First-principles data

crystal & method & Zn Hirshfeld charge (first product) [e] & C–H internuclear separation for the new bond in the second-listed product [angstrom] & MBO of the newly formed C–H bond in product 2 & Hirshfeld atomic charge of C in the second reaction product [e] \\
\hline
homogeneous gas reaction Zn(C$_2$H$_5$)$_2$ + CH$_3$ → Zn(C$_2$H$_4$)(C$_2$H$_5$) + CH$_4$ (abstraction route) & ωB97X-D3(BJ) & 0.46 & 1.10 & 1.00 & -0.17 \\